Simulation summary

Q: What does LDA give for tetradymite-type Hf2PTe2?
A: The cell volume per atom is 23.0 Å³ per atom.

Q: What does HSE06 give for AlMn2Si2 in P-3m1 (remark: not the ground state)?
A: The cell volume per atom is 14.4 Å³ per atom.

Q: What does PET-OMAD-S (machine-learned potential) give for In2La6NO in Fm-3m?
A: The cell volume per atom is 26.1 Å³ per atom.

Task: estimate the PBE0+SOC result for RbNa2AgO2 in Pnnm.
Answer: cell volume per atom 19.2 Å³ per atom

Q: What does rev-vdW-DF2 give for 1T-HfSe2 in P-3m1 (+1% uniaxial strain along [0001])?
A: The cell volume per atom is 25.0 Å³ per atom.

Task: estimate the HISS result for LiSi2P3 in Imm2.
Answer: cell volume per atom 18.7 Å³ per atom

Q: What does PBEsol give for FeCo3Sn8 in P422?
A: The cell volume per atom is 17.7 Å³ per atom.

Task: estimate the MS-B86bl result for PtZr6Sb2 in P-62m.
Answer: cell volume per atom 21.9 Å³ per atom

Q: What does PET-OMAD-S (machine-learned potential) give for BaAgCuAs2 in I-4m2?
A: The cell volume per atom is 21.3 Å³ per atom.

Task: estimate the r²SCAN result for BePb3STe3 in R3m.
Answer: cell volume per atom 34.3 Å³ per atom

Task: estimate the r2SCAN+rVV10 result for PbBr3 in C2/m.
Answer: cell volume per atom 33.2 Å³ per atom

Task: estimate the PBEsol result for CuAgCaSi2 in F222.
Answer: cell volume per atom 17.2 Å³ per atom

Q: What does MS2 give for SnLa4P in P4/mmm?
A: The cell volume per atom is 32.3 Å³ per atom.

Task: estimate the r²SCAN result for RbCs3Br4 in Cmmm (+1% strain applied along the [001] axis).
Answer: cell volume per atom 47.2 Å³ per atom

Q: What does HSEsol give for GaTi2Ge3 in Amm2 ((001) in-plane biaxial strain of +1.6%)?
A: The cell volume per atom is 15.6 Å³ per atom.

Q: What does PBEsol give for In3Ga3Sb2P4 in Cm (-0.8% biaxial strain in the (001) plane)?
A: The cell volume per atom is 25.0 Å³ per atom.